formula & space group & system & theory & calculated E$_{gap}$ [eV] \\
\hline
trigonal Cu$_2$Ga & P$\bar{3}$m1 & - & HSE06 hybrid DFT & 0.00 \\
orthorhombic Sc$_2$AlN$_3$ & Immm & under 5 GPa & AM05 & 0.35 \\
NaOsF6 & R-3 & - & GW (G0W0@HSE06) & 6.36 \\
In5P3AsSb & Cm & +2.25% biaxial strain in the (001) plane, other dimensions held & GW (G0W0@HSE06) & 0.51 \\